Computed values

HSEsol predicts that orthorhombic strontium hydroxide (Pnma) has a calculated band gap of 5.90 eV.

r²SCAN0 gives cubic niobium iron antimonide (F-43m) an elastic constant C33 of 208 GPa, an elastic constant C44 of 58.5 GPa and an elastic constant C66 of 58.5 GPa.